[r²SCAN] Ba2SrMg2P4 in C2/m, no. 12: avg. 1NN shell distance (P site) = 2.544 angstrom
[r²SCAN] InAlBP3 in Cm, no. 8: avg. 1NN shell distance (P site) = 2.193 angstrom
[PBEsol] LiSePS in Pm, no. 6: avg. 1NN shell distance (P site) = 2.068 angstrom